{"formula": "β-Si3N4(0001) with 6.0 Si-H and 6.0 NH per nm²", "case": "aniline adsorbed, 1.50 nm² cell", "xc": "ωB97M-V//r²SCAN+rVV10", "remark": "not checked against measurements", "energy change on adsorption of the intact molecule (negative if bound) [eV]": -0.71}
{"formula": "a-SiO₂ (4.1 OH/nm²)", "case": "Mo(CO)6 adsorbed on a full inhibitor layer of benzotriazole (bound by benzotriazole + OH* → C6H4N3* + H2O; 2.1 per nm²), A = 1.45 nm² per cell", "xc": "HSE06-D3(BJ)//r²SCAN+rVV10", "remark": "not checked against measurements; one patch of a glass that a learned potential made; the slab has a lower form", "energy change on adsorption of the intact molecule (negative if bound) [eV]": -0.78}
{"formula": "clean W(110)", "case": "MoCl5 adsorbed on a full inhibitor layer of trimethoxy(phenyl)silane (bound by SiPh(OMe)3 → SiC9H13O3* + ½ H2; 1.3 per nm²), A = 1.48 nm² per cell", "xc": "rev-vdW-DF2//r²SCAN+rVV10", "remark": "not checked against measurements", "energy change on adsorption of the intact molecule (negative if bound) [eV]": -3.01}
{"formula": "clean Cu(111)", "case": "(cyclopentadienyl)tris(dimethylamido)hafnium adsorbed on a full inhibitor layer of iodoethane (bound by EtI → C2H5* + I*; 2.7 per nm²), A = 1.48 nm² per cell", "xc": "r²SCAN+rVV10", "remark": "not checked against measurements", "energy change on adsorption of the intact molecule (negative if bound) [eV]": -0.82}